At the LAK on r2SCAN geometries level, an In atom (bonded to 5 O at 2.06 to 2.22 Å) in amorphous InGaZnO<sub>4</sub> (a-InGaZnO<sub>4</sub>) (undefected host, quenched structure no. 2) (remark: such values missed their lab check, which had only other elements; a learned potential made the glass) shows a QCC C_Q for In-115 of -161 MHz. According to HSE06 on r2SCAN+rVV10 geometries, a N-site vacancy defect within a 180° ferroelectric domain wall lying in the (10-10) plane of wurtzite AlN (zigzag-type IDB*, defect charge state +1, defect coverage of one per 185 Å² of wall, planar wall displacement) (remark: not checked against measurements; uncorrected for its images' field, which can attract the wall) has an energy barrier for the domain wall to step through the defect in the easier direction of 5.231 eV, an energy barrier for the DW to step through the point defect, hard direction of motion of 5.486 eV, an overall energy barrier for the domain wall to pass the defect, easier direction of 6.162 eV and a largest overall uphill energy for the domain wall to get past the defect, harder of the two directions of 6.172 eV. At the DD-RSH-CAM level, gallium on the boron site (Ga<sub>B</sub>) in zinc-blende boron phosphide (space group F-43m) shows a single stable charge state of the dopant of 0.00 e. According to ωB97X-D3(BJ), gaseous ScCl2(NEtMe) (name: dichloro(ethylmethylamido)scandium) has a distance between the central Sc atom and a coordinating Cl atom of 2.314 Å, a d(Sc–N) of 1.929 Å, a Cl–Sc–Cl valence angle of 126 deg and a θ_Cl-Sc-N of 117 deg. According to rev-vdW-DF2, loss of one I atom from adsorbed SiBr<sub>3</sub>I to the surface, forming SiBr<sub>3</sub>* and I*, on Si-terminated WSi<sub>2</sub>(112) in the tetragonal phase (remark: not checked against measurements; an adsorbate has partly split) has a reaction energy at infinite separation of the adsorbed species of -1.22 eV. At the LDA on r2SCAN+rVV10 geometries level, a free-standing (001) slab of polar orthorhombic (Pca21) HfO<sub>2</sub> with 6 cation layers (polar axis [001], 1×2 slab with 2 OH⁻ added to the positively poled face and 2 H⁺ to the negatively poled face, 2 Hf replaced by In and 1 O removed per 52 Å² cell, In in the outermost cation layer of the positively poled face) (remark: the same calculation in r2SCAN+rVV10 missed its lab check; includes a lasting rearrangement of the host) shows a segregation energy from the film's middle (negative if favorable) of -0.207 eV per In. At the PBEsol on r2SCAN geometries level, F_N at the (111) CTB with a cation twin plane in cubic TiN (titanium nitride) (space group Fm-3m) (remark: not checked against measurements; the reference site may not be converged) shows a segregation energy at the site closest to the fault plane (negative = bound) of -0.002 eV. At the transition-state theory on rev-vdW-DF2//r2SCAN+rVV10 level, the reaction Cl* + H* → HCl(g) (recombinative desorption) with one atom from each of two neighbouring top atoms that aren't dimerised (GeH-Cl and GeH-H) on otherwise H-covered germanium(001)-2×1, strained by −1.5% in-plane (surface supercell of 2.48 nm²) (remark: r2SCAN+rVV10 missed its lab check on barriers; a lower path may exist) shows a log10(k/s⁻¹) at 300 °C of -0.7, a log10(k/s⁻¹) at 400 °C of 1.4 and a log10(k/s⁻¹) at 500 °C of 2.9. At the r2SCAN+rVV10 with PBEsol's Born charges and ε∞ level, rutile TiO2 with 1 Al for Ti and 1 interstitial H in 8 formula units (lowest arrangement found, (001) film at -2% biaxial strain, space group P1, the ideal rutile cell's axes a ≤ b, single domain at 0 K and fixed strain) (remark: this method missed its lab check; undoped rutile TiO2 comes out much too soft) shows an out-of-plane differential permittivity averaged over fields from −1 to +1 MV/cm of 102, a P<sub>ind</sub> normal to the film (E = 1 MV/cm, stiffer sense) of 8.88 μC cm⁻² and a stored energy density U (E = 1 MV/cm, out of plane, stiffer polarity) of 4.35 J/cm³. According to r2SCAN+rVV10, Ta in place of Ti at the 180° domain wall on (100) in tetragonal PbTiO3 (with a and b clamped to SrTiO3, charge +1, defect at (0.5, 0.5, 0.5) of the non-polar parent's cell, one defect per 65 Å² of wall) (remark: not checked against measurements; uncorrected for its images' field, which can attract the wall) has a defect–domain-wall binding energy (positive = attractive) of 0.044 eV and an absolute value of the defect energy difference between the two domains of 0.000 eV. At the DFT-r2SCAN level, ZrCuGe (space group Pnma) (axes b < a < c) shows an a-axis lattice constant of 6.563 Å, a b of 3.993 Å and a unit cell dimension c of 7.379 Å. At the r2SCAN+rVV10 level, the reaction Si-Si + HF → Si-F + H-Si of one molecule with one Si-Si bond in amorphous SiO_x network with stoichiometry x = 1.75 (represented by Si<sub>40</sub>O<sub>70</sub>) (cleaving one typical 2.38 Å bond, attacked Si center with 3 O and 1 Si ligands, leaving Si with 3 O and 1 Si, angles to the bond at the leaving atom 109°, 110° and 117°) (remark: this method missed its lab check on reaction energies; the glass is a bond-switching model) shows a G(products) − G(reactants) at 25 °C with each gas at 1 bar of -0.65 eV, a G(products) − G(reactants) at 400 °C with each gas at 1 bar of -0.04 eV and a G(products) − G(reactants) at 900 °C with each gas at 1 bar of 0.74 eV. According to harmonic transition-state theory on r2SCAN+rVV10//rev-vdW-DF2, the surface reaction O<sub>3</sub>_ads → O<sub>2</sub>_ads + O_ads on single-crystal Ni(111) (remark: the same calculation in rev-vdW-DF2 missed its lab check on barriers; a stray imaginary mode, so a lower structure may lie near; it probably has a faster way to split; no saddle, as the path falls straight to the products) has a lg(k<sub>fwd</sub>/s⁻¹) at 200 °C of 5.8, a lg(k<sub>fwd</sub>/s⁻¹) at 300 °C of 6.9 and a lg(k<sub>fwd</sub>/s⁻¹) at 400 °C of 7.8. According to ωB97M-V//ωB97X-D3(BJ), the gas-phase dissociation MoCl3(NEt2)⁻ → MoCl3⁻ + NEt2 (remark: not checked against measurements) has a 0 K dissociation energy of 2.55 eV. At the HSE06 ΔSCF on r2SCAN+rVV10 geometries level, an Al atom (bonded to C and 2 Cl, and to O of the surface) of intact adsorbed AlMeCl2 on hydroxylated α-Al<sub>2</sub>O<sub>3</sub> (0001) facet with bridge-bonded OH at a surface concentration of 15.3/nm² (coverage 0.73 × 10¹⁴ cm⁻²) (remark: its lab check passed, but had no case like this) shows an Al 2p3/2 binding energy shift relative to the substrate peak of 1.20 eV. According to a collision-limit estimate on PBE0-D3(BJ), the gas-phase reaction Ti(NEtMe)(OMe)3 → Ti(NEtMe)(OMe)2 + OMe (remark: not checked against measurements) has an upper-limit estimate of log10(k<sub>∞</sub> / s⁻¹) at T = 200 °C of -23.2, an upper-limit estimate of log10(k<sub>∞</sub> / s⁻¹) at T = 300 °C of -15.8 and an upper-limit estimate of log10(k<sub>∞</sub> / s⁻¹) at T = 400 °C of -10.6. At the PBE0-D3(BJ) level, gaseous Al(CH3)I2 shows an Al-C coordination bond length, from central Al to ligand C of 1.934 Å, an Al-I coordination bond length, from central Al to ligand I of 2.47 Å, an IAO atomic charge at the Al centre of 0.72 e and a q(Al) from Bader analysis, central atom of 2.20 e. At the r2SCAN+rVV10//rev-vdW-DF2 level, the Si-terminated C49-TiSi<sub>2</sub>(021) slab (cell edges a < c < b) with adsorbed CHNH (remark: the same calculation in rev-vdW-DF2 missed its lab check) shows an E<sub>form</sub> (ref. CH<sub>4</sub>(g), NH<sub>3</sub>(g), H<sub>2</sub>(g)) of 1.21 eV. At the ωB97M-V//r2SCAN+rVV10 with a CCSD(T) cluster correction level, the etch step (*O)SiF3 + HF(g) + H2O(g) → *OH + H2O(g) + SiF4(g) (HF breaking the last Si-O back bond, with H2O as the proton's relay; once the site has reacted with 2 HF) on OH-covered amorphous SiO<sub>2</sub> (4.1 nm⁻²) (Si site with initial d(Si–F) = 1.56, 1.57, 1.57 Å and d(Si–O) = 1.60 Å, 1.45 nm² supercell) (remark: r2SCAN+rVV10 missed its lab check on barriers; a higher saddle may lie on the way; a lower path may exist; one patch of a glass that a learned potential made; one site of one small amorphous model; the saddle covers only a later part of the step; the saddle covers only part of the step; the surface is metastable, as it has a lower form) shows an intrinsic activation energy (relative to the adsorbed reactant) of 0.89 eV, a saddle-point energy relative to the separated reactants of -0.17 eV, a reverse activation barrier relative to the adsorbed products of 0.60 eV and an E<sub>a</sub>,overall (largest rise from any state to a later one, incl. desorption) of 0.89 eV. At the r2SCAN+rVV10 level, a free-standing (110)-cut slab of CaF₂-type CeO<sub>2</sub> (Fm-3m) containing 8 cation planes (surface oxygen replaced by fluorine (2 F per O), 2 O exchanged per side per 42 Å²) (remark: not checked against measurements) shows an interlayer separation Δz between cation planes 1 and 2 (plane 1 at the surface, two-face average) of 1.937 Å, an interlayer separation Δz between cation planes 2 and 3 (plane 1 at the surface, two-face average) of 1.906 Å, an interlayer separation Δz between cation planes 3 and 4 (plane 1 at the surface, two-face average) of 1.926 Å and an interlayer separation Δz between cation planes 4 and 5 (plane 1 at the surface, two-face average) of 1.913 Å. According to LC-ωPBE-D3(BJ)/SMD//B3LYP-D4, the aqueous cleavage of the Zn-O bond of Zn(OH)(H2O)2-OZn(OH)(H2O)2 (a cluster model of an oxide of In, Ga, Zn or Sn, such as IGZO or ITO) by water (3 further explicit waters, in pure water, hydrolysis) (remark: this method missed its lab check; the metal has fewer neighbors than in many solids, so may react far more easily than its film; the metal may hold too few waters; ωB97M-V's barriers on metals are below measured ones; forms with a further bridge, which can be much lower, were left out) has a Gibbs free energy barrier at 25 °C (largest rise from the reactants or any preceding minimum) of 39.1 kJ mol⁻¹ and a log10 of the Eyring rate constant per bond (s⁻¹) in pure water at 25 °C of 5.9. According to DFT-r2SCAN, the bound N–vacancy pair, with the vacancy on the Al site, in cubic PtAl<sub>2</sub> (platinum dialuminide) (space group Fm-3m) (N–Al coordination number 4, V_Al rearranged to V_Pt + Pt_Al) has a lowest of the three local vibrational mode energies of N (host atoms fixed) of 52 meV, a ħω_2 of N in the frozen host (ω<sub>1</sub> ≤ ω<sub>2</sub> ≤ ω<sub>3</sub>) of 52 meV and a highest of the three localised-mode energies of nitrogen (frozen host) of 61 meV. At the r2SCAN-D4//ωB97X-D3(BJ) level, SbF<sub>2</sub>⁺ formation from gas-phase SbF<sub>2</sub>Br (e⁻ + SbF<sub>2</sub>Br → SbF<sub>2</sub>⁺ + Br + 2e⁻) (remark: not checked against measurements) shows a thermochemical threshold at 0 K of 11.82 eV. According to harmonic transition-state theory on optB88-vdW//rev-vdW-DF2, the reaction cyclo[CH(SiI3)CHCHCHCH]* → (Cp)* + SiI3* on Ni/Si-terminated NiSi(111) (remark: the same calculation in rev-vdW-DF2 missed its lab check on barriers) has a lg(k<sub>fwd</sub>/s⁻¹) at 200 °C of 6.8, a lg(k<sub>fwd</sub>/s⁻¹) at 300 °C of 7.9, a lg(k<sub>fwd</sub>/s⁻¹) at 400 °C of 8.7, a log10 of the backward rate constant in site⁻¹ s⁻¹ at 300 °C and unit coverages of -2.0 and a log10 of the reactive sticking coefficient at 300 °C of 0.0. According to r2SCAN+rVV10, wurtzite AlN alloyed with Li and Si at 4.17% and 8.33% of the cation sites, respectively (unstressed single-domain crystal, disorder represented by a single Al<sub>42</sub>Si<sub>4</sub>Li<sub>2</sub>N<sub>48</sub> quasirandom cell) (remark: not checked against measurements) has an elastic constant C<sub>11</sub> of 394 GPa, an elastic constant C<sub>12</sub> of 133 GPa, an elastic constant C<sub>13</sub> of 104 GPa, an elastic constant C<sub>33</sub> of 375 GPa and an elastic constant C<sub>44</sub> of 121 GPa. At the ωB97M-V//ωB97X-D3(BJ) level, the gas-phase dissociative ionization e⁻ + Ga(allyl)3 → Ga(allyl)2⁺ + allyl + 2 e⁻ (remark: not checked against measurements) shows a thermochemical threshold at 0 K of 8.35 eV. According to transition-state theory on r2SCAN+rVV10, the reaction Ru(dmbd)(CO)3 → RuC9H10O3(NH2)* (in which the surface's Si-N bond parts, with what it took from the surface in brackets; Ru(dmbd)(CO)3 = tricarbonyl(2,3-dimethylbutadiene)ruthenium) at a full inhibitor layer of acetylacetone (enol) (bound by Hacac + NH2* → C5H7O2* + NH3; 3.4 per nm²), less one molecule per cell, on non-crystalline Si<sub>3</sub>N<sub>4</sub> with 4.3 surface NH<sub>2</sub> and 4.3 surface NH per square nanometer (lateral cell area 1.16 nm², under 10 Pa of gas) (remark: not checked against measurements; its edge-sharing tetrahedra may be unusually reactive; one patch of a glass that a learned potential made; the product can fall back, so it assumes a further step that takes 1 s; the slab has a lower form; with estimated vibrations) has a common logarithm of the net per-site reaction rate in s⁻¹ at 150 °C, competition from other reactions ignored of -22.8, a common logarithm of the net per-site reaction rate in s⁻¹ at 250 °C, competition from other reactions ignored of -21.5 and a common logarithm of the net per-site reaction rate in s⁻¹ at 350 °C, competition from other reactions ignored of -20.7. At the detailed balance with unit sticking on r2SCAN+rVV10//rev-vdW-DF2 level, Al(CH<sub>3</sub>CH(CH<sub>2</sub>)CH<sub>3</sub>)Br<sub>2</sub>* on Al/Sc-terminated Al<sub>3</sub>Sc(111) (remark: the same calculation in rev-vdW-DF2 missed its lab check on binding energies) shows a log10 k<sub>des</sub> (s⁻¹) at 200 °C of -4.6, a log10 k<sub>des</sub> (s⁻¹) at 300 °C of -0.7 and a log10 k<sub>des</sub> (s⁻¹) at 400 °C of 2.0. According to harmonic transition-state theory on optB88-vdW//rev-vdW-DF2, the loss of one Cl atom from adsorbed IrCl(CO) to the Ir(111) surface, leaving Ir(CO)* and Cl* (remark: the same calculation in rev-vdW-DF2 missed its lab check on barriers) has a lg(k<sub>fwd</sub>/s⁻¹) at 200 °C of 6.0, a lg(k<sub>fwd</sub>/s⁻¹) at 300 °C of 7.3, a lg(k<sub>fwd</sub>/s⁻¹) at 400 °C of 8.2 and a log10 of the backward rate constant in site⁻¹ s⁻¹ at 300 °C and unit coverages of 11.0. At the r2SCAN + harmonic transition-state theory level, a Si dangling bond with mixed back-bonding (two O, one Si) near SiO<sub>2</sub>-covered Si(001), model 2 (0.9 Å into the amorphous SiO2 from interface 1, total charge 0, reaction: Si-H + H2O → Si-OH + H2) (remark: one path at one site in one model; only H's modes are counted; no tunnelling; not checked against measurements) shows a k<sub>f</sub>,H/k<sub>f</sub>,D at 125 °C of 4.5 and a k<sub>f</sub>,H/k<sub>f</sub>,D at 400 °C of 2.7. According to r2SCAN with half a core hole, the mean spectrum of 8 random O atoms in amorphous Ga<sub>2</sub>O<sub>3</sub> (a-Ga<sub>2</sub>O<sub>3</sub>) (no defects, quench #3, broadening = 1 eV, energy calibrated to expt. ZnO peak) (remark: not checked against measurements; a learned potential made the glass) has an O K-edge absorption intensity at the top of peak 1 of 2 (as a cross section) of 0.95 Mb and an O K-edge absorption cross section at the 2nd of 2 peaks of 1.02 Mb. At the rev-vdW-DF2 on r2SCAN+rVV10 geometries level, a single Pb adatom on freestanding graphene with a six-atom vacancy where one complete ring is removed (remark: the same calculation in r2SCAN+rVV10 missed its lab check) shows a binding energy at the most stable site, relative to the free atom (positive = bound) of 5.82 eV, an energy at the penetration transition state, referenced to the free atom of -5.83 eV, an energy at the most stable site relative to an adatom on the pristine sheet of -5.35 eV and a ΔE<sub>TS</sub> for passing through the sheet (ref. adatom on pristine sheet) of -5.36 eV.